Crystal & System & Method & Remark & Result \\
\hline
Si(111):H, one H on each top Si atom, after substituting F for 7.8 H per nm² & reaction H(surface) + 1/2 F2(g) → F(surface) + 1/2 H2(g), 1.15 nm^2 surface supercell & HSE06//r²SCAN+rVV10 & r2SCAN+rVV10 missed its lab check on metals & cumulative average reaction energy up to this coverage, starting from zero -3.68 eV \\
initially bare bixbyite In2O3(111), after adsorbing 1.7 HCl per nm² & reaction HCl(g) → HCl(surface, split or whole), 1.78 nm² cell & HSE06//r²SCAN+rVV10 & not checked against measurements & cumulative average reaction energy up to this coverage, starting from zero -2.33 eV; avg. reaction energy, initial coverage 0.6 nm⁻², final coverage as stated -2.26 eV \\
bare Mo(100) following sulfur adsorption, 2.5 × 10¹⁴ cm⁻² S added & reaction H2S(g) → S(surface) + H2(g), 0.79 nm^2 surface supercell & rev-vdW-DF2//r²SCAN+rVV10 & r2SCAN+rVV10 missed its lab check; r2SCAN+rVV10's magnetism here may be an artefact & cumulative average reaction energy up to this coverage, starting from zero -3.59 eV \\
bare Ru(0001) following bromine adsorption, 11.9 × 10¹⁴ cm⁻² Br added & reaction 1/2 Br2(g) → Br(surface), 0.76 nm^2 surface supercell & RPBE//r²SCAN+rVV10 & r2SCAN+rVV10 missed its lab check; a rebuilt layer, which a real surface needn't reach & cumulative average reaction energy up to this coverage, starting from zero -0.88 eV; avg. reaction energy, initial coverage 7.9 nm⁻², final coverage as stated 0.11 eV \\
fluorinated rutile SnO$_2$ (110) facet with 4.7 × 10¹⁴ terminal F/cm² and 4.7 × 10¹⁴ bridging F/cm², after replacement of 4.7 × 10¹⁴ O/cm² by 2 F each & reaction O(surface) + 2 HF(g) → 2 F(surface) + H2O(g), 1.29 nm^2 surface supercell & HSE06//r²SCAN+rVV10 & not checked against measurements; a rebuilt layer, which a real surface needn't reach; sensitive to the slab's thickness & cumulative average reaction energy up to this coverage, starting from zero -0.19 eV; avg. reaction energy, initial coverage 3.1 nm⁻², final coverage as stated -0.04 eV \\
formerly bare MgO(100) after exchanging 5.7 O per nm² for Br at 2 Br per O & reaction O(surface) + 2 HBr(g) → 2 Br(surface) + H2O(g), 1.41 nm^2 surface supercell & RPBE//r²SCAN+rVV10 & not checked against measurements; a rebuilt layer, which a real surface needn't reach & cumulative average reaction energy up to this coverage, starting from zero -0.40 eV; avg. reaction energy, initial coverage 2.8 nm⁻², final coverage as stated -0.27 eV \\
rearranged form of amorphous Al2O3 with F, after replacing 0.9 O per nm² by 2 F each & reaction O(surface) + 2 HF(g) → 2 F(surface) + H2O(g), 1.11 nm² cell & r²SCAN+rVV10 & not checked against measurements; one patch of a glass that a learned potential made & cumulative average reaction energy up to this coverage, starting from zero -1.57 eV \\
otherwise bare (10$\bar{1}$0) surface of β-Si$_3$N$_4$ with 3.0 Cl adatoms per nm² & reaction 1/2 Cl2(g) → Cl(surface), 1.32 nm^2 surface supercell & RPBE//r²SCAN+rVV10 & not checked against measurements; a rebuilt layer, which a real surface needn't reach & cumulative average reaction energy up to this coverage, starting from zero -2.86 eV; avg. reaction energy, initial coverage 1.5 nm⁻², final coverage as stated -2.73 eV \\
bare Cu(111) following fluorine adsorption, 1.5 × 10¹⁴ cm⁻² F added & reaction HF(g) → F(surface) + 1/2 H2(g), 0.66 nm^2 surface supercell & RPBE//r²SCAN+rVV10 & r2SCAN+rVV10 missed its lab check & cumulative average reaction energy up to this coverage, starting from zero 0.27 eV \\
initially clean m-HfO$_2$($\bar{1}$11) after O → 2 Cl exchange at 6.9 O sites per nm² & reaction O(surface) + 2 HCl(g) → 2 Cl(surface) + H2O(g), 1.31 nm^2 surface supercell & rev-vdW-DF2//r²SCAN+rVV10 & not checked against measurements; a rebuilt layer, which a real surface needn't reach & cumulative average reaction energy up to this coverage, starting from zero -0.67 eV; avg. reaction energy, initial coverage 5.3 nm⁻², final coverage as stated 0.27 eV \\
rearranged form of bare C54-TiSi2(001), after adsorbing 15.3 Cl per nm² & reaction HCl(g) → Cl(surface) + 1/2 H2(g), 1.57 nm² cell & rev-vdW-DF2//r²SCAN+rVV10 & not checked against measurements; a rebuilt layer, which a real surface needn't reach & cumulative average reaction energy up to this coverage, starting from zero -1.08 eV \\
hydroxyl-terminated monoclinic-phase ZrO$_2$($\bar{1}$11) carrying 4.5 bridging OH groups per nm², after 3.0 OH groups per nm² were each replaced by one Cl & reaction OH(surface) + HCl(g) → Cl(surface) + H2O(g), 1.33 nm^2 surface supercell & rev-vdW-DF2//r²SCAN+rVV10 & not checked against measurements & cumulative average reaction energy up to this coverage, starting from zero -0.44 eV; avg. reaction energy, initial coverage 1.5 nm⁻², final coverage as stated -0.31 eV \\